Calculated properties

| Compound | Space group | Method | Remark | Result |
|---|---|---|---|---|
| CrHf3N5 | P-6m2 | DFT (r2SCAN) | without spin-orbit coupling | calculated band-gap energy 0.1 eV |
| rhombohedral Hf₂Ta₄W₇ | R3̄m | BEEF-vdW | - | shear elastic modulus 82 GPa; modulus of elasticity in tension 219 GPa |